PET-MAD-S 1.6 (machine-learned potential) predicts that 211 MAX phase AlNb2C (at 3 GPa) has a volume of 14.3 Å³/atom.